Calculated properties

Within r2SCAN, an O atom (bonded to 1 Ga and 3 Zn; 2.95 Å from the defect) at an O vacancy holding two H (charge +2; as one H on metal and a hydroxyl; the missing O was bonded to 1 Ga and 3 Zn; nearest metals Ga at 1.7 Å, Zn at 2.3 Å, Zn at 2.8 Å, Zn at 3.0 Å and Zn at 3.4 Å) in Ga-Zn-O in the amorphous phase (Ga:Zn at. ratio 1:2) (remark: such values missed their lab check; a learned potential made the glass) is found to have a C_Q (e²qQ/h) of ¹⁷O of -3.85 MHz and an EFG asymmetry parameter η of 0.59.
Within RPBE//rev-vdW-DF2, deposition of solid W from gaseous WF6 and HCHO by WF6 + 3 HCHO → W + 3 CO + 6 HF, with all other species gaseous (remark: this method missed its lab check, putting depositions too far uphill) is found to have an electronic contribution to the reaction energy of 3.53 eV, a reaction free energy at 200 °C with each gas at 1 bar of 0.02 eV, a reaction free energy at 300 °C with each gas at 1 bar of -0.68 eV and a reaction free energy at 400 °C with each gas at 1 bar of -1.38 eV.